Computed values

| compound | symmetry | case | theory | surface energy [J/m2] |
|---|---|---|---|---|
| monoclinic GaAl₄N₅ | P2₁ | (304̄) slab | r2SCAN+rVV10 | 2.62 |
| monoclinic Al₃O₄(OH) | Cc | (112) slab | r2SCAN | 1.79 |
| CrRu11AlGe11 | P3 | (01-12) surface | r2SCAN | 1.91 |
| hexagonal Ca₃SbN | P6₃/mmc | (101̄0) slab | r2SCAN | 0.86 |
| orthorhombic LiNiSn | Pnma | (102) slab, spin polarisation off | r2SCAN | 0.90 |
| CaLaGaHfO6 | Pc | (010) surface | r2SCAN | 1.31 |
| rock-salt ThC | Fm3̄m | (100) slab | r2SCAN+rVV10 | 1.11 |
| hexagonal ErMgPd | P6̄2m | (112̄1) slab | r2SCAN | 1.10 |
| triclinic Ba₁₆TiOsW₆O₄₀ | P1 | (110) slab | r2SCAN | 0.60 |
| Cd2Al2Te5 | C2 | (22-3) surface | r2SCAN+rVV10 | 0.48 |
| orthorhombic Li₂Ca₂SiTe | Pmc2₁ | (010) slab | r2SCAN | 0.61 |
| Ni6RuZn | I41/amd | (001) surface | r2SCAN | 2.44 |
| orthorhombic BiCdZnO₂(PO₄) | Pnma | (301) slab | PBEsol | 0.67 |
| triclinic YBiSc₂(BO₃)₄ | P1̄ | (011̄) slab | r2SCAN | 0.76 |
| monoclinic Hf₂V₃N₅ | C2/m | (100) slab | r2SCAN | 2.03 |
| orthorhombic Hf₂ZnN | Cmcm | (041) slab | r2SCAN | 2.07 |